Calculated properties

| Formula | Case | Method | Remark | Isotropic HFCC of ²⁹Si [MHz] | Axial spin-dipolar term b of the ²⁹Si A-tensor (A∥ = a_iso + 2b) [MHz] |
|---|---|---|---|---|---|
| Si | (Ge_Si + V_Si) complex, charge -1, spin 3/2, about C3v symmetry, nucleus: Si with 3 Si at 2.35 to 2.37 Å and 1 Ge at 2.44 Å, 4.37 Å from the atom with the most spin, mean of 3 alike | PBEsol on HSE06 geometries | the ground state is unsure; the isotropic part lacks core polarization | -10.2 | -2.27 |